{"formula": "hexagonal CoGeTi", "sg": "P6_3mc", "xc": "PBEsol", "incompressibility [GPa]": 167}